Computed values

Within r²SCAN with a full core hole, an O atom (neighbours Zn at 1.97 Å (which has 5 O), Zn at 2.02 Å (4 O), In at 2.15 Å (5 O), In at 2.23 Å (6 O)) in amorphous InGaZnO4 of low density (4.75 g/cm³) (defect-free, quenched sample 2, 1 eV broadening, energy scale calibrated to ZnO's measured peak) (remark: such values missed their lab check; a learned potential made the glass) is found to have a rising-edge energy at 0.25 Mb in the O K-edge absorption spectrum of 531.40 eV, a centroid energy of the O K-edge absorption spectrum between 528 and 548 eV of 538.45 eV, an energy of the 1st of 2 peaks in the oxygen K-edge X-ray absorption spectrum of 533.9 eV and an E_peak (O K-edge XAS, 2nd of 2 peaks) of 537.9 eV.